Calculated properties

1. Ta₂C (space group No. 164), Ti diffusing by the vacancy mechanism, on Ta's site, paired with a vacancy of Ta: r2SCAN magnetic moment of Ti (in the lowest state) 0.26 μB, relaxation volume (in the lowest state) -3.3 Å³, shortest Ti-C distance (in the lowest state) 2.15 Å